Calculated properties

We ran r²SCAN on monoclinic TaWIr10 (C2/m) and found that its W-site bond length averaged over the 12 nearest neighbours is 2.720 angstrom.